RuCuO4, (010)-oriented slab, about 9 Å thick ({100} on the underlying tetragonal axes), with Se for the outermost O by HSE06 => DOS near E_F (about ±0.2 eV) 0.215 states/eV per atom